Calculations on cinnabar (mercury(II) sulfide) (P3$_{2}$21, No. 154) (+1.6% biaxial (11$\bar{2}$0) strain at constant perpendicular cell length) with r2SCAN+D3(BJ) yield a mean distance to the nearest neighbour of 2.375 Å, a shortest distance from S to its first shell of neighbours of 2.375 Å and a longest distance from S to its first shell of neighbours of 2.376 Å.
With DFT-r2SCAN, we obtain for LaPdSn (P-62m) (+4.5% uniaxial strain along [11-20], other dimensions held) a mean distance to the nearest neighbour of 2.983 Å, a shortest distance from La to its first shell of neighbours of 3.150 Å and a longest distance from La to its first shell of neighbours of 3.562 Å.
Calculations on indium aluminum nitride (InAl$_{2}$N$_{3}$) (P3m1, No. 156) (+2.25% biaxial (10$\bar{1}$0) strain at constant perpendicular cell length) with DFT-r2SCAN yield a mean distance to the nearest neighbour of 1.948 Å, a shortest distance from In to its first shell of neighbours of 2.102 Å and a longest distance from In to its first shell of neighbours of 2.236 Å.
With DFT-r2SCAN, we obtain for Au$_{2}$CaGeSe$_{2}$Te$_{2}$ (C2, No. 5) a mean distance to the nearest neighbour of 2.531 Å and a mean distance from the Ge site to its 4 nearest neighbours of 2.513 Å.
With DFT-r2SCAN, we obtain for vanadium tungsten oxide (V$_{6}$WO$_{12}$) (R$\bar{3}$, No. 148) (cell parameters taken from In$_{6}$WO$_{12}$) a mean distance to the nearest neighbour of 1.998 Å and a mean distance from the V site to its 6 nearest neighbours of 2.167 Å.
Calculations on Pb4Zn2S3Se3 (C2/m) (on the lattice of Pb4Sn2S3Se3) with DFT-HSE06 yield a mean distance to the nearest neighbour of 2.648 Å and a mean distance from the Zn site to its 6 nearest neighbours of 2.989 Å.
Calculations on tetragonal lead(II) titanate (+2.4% shear deformation between [100] and [001]) with DFT-r2SCAN yield a mean distance to the nearest neighbour of 1.987 Å, a shortest distance from O to its first shell of neighbours of 1.762 Å and a longest distance from O to its first shell of neighbours of 2.001 Å.
With r2SCAN+D3(BJ), we obtain for Sn$_{3}$SeS$_{5}$ (R3, No. 146) (-2.25% strain along [11$\bar{2}$0], no Poisson relaxation) a mean distance to the nearest neighbour of 2.556 Å, a shortest distance from Sn to its first shell of neighbours of 2.541 Å and a longest distance from Sn to its first shell of neighbours of 2.679 Å.
Calculations on B$_{4}$PAsSb$_{2}$ (R3m, No. 160) (+1% strain along [11$\bar{2}$0], no Poisson relaxation) with DFT-HSE06 yield a mean distance to the nearest neighbour of 2.074 Å, a shortest distance from Sb to its first shell of neighbours of 2.186 Å and a longest distance from Sb to its first shell of neighbours of 2.281 Å.
With DFT-HSE06, we obtain for MgCd3Zn2Se6 (P3m1) (+2.4% biaxial strain in the (11-20) plane, other dimensions held) a mean distance to the nearest neighbour of 2.599 Å, a shortest distance from Se to its first shell of neighbours of 2.512 Å and a longest distance from Se to its first shell of neighbours of 2.711 Å.
With DFT-r2SCAN, we obtain for ramsdellite TiO2 (Pnma) (on the lattice of ZrO2) a mean distance to the nearest neighbour of 1.847 Å and a mean distance from the Ti site to its 7 nearest neighbours of 2.168 Å.
With DFT-r2SCAN, we obtain for mercury zinc sulfide (Hg$_{4}$ZnS$_{5}$) (I$\bar{4}$m2, No. 119) (+1% strain along [100], no Poisson relaxation) a mean distance to the nearest neighbour of 2.510 Å, a shortest distance from Hg to its first shell of neighbours of 2.565 Å and a longest distance from Hg to its first shell of neighbours of 2.570 Å.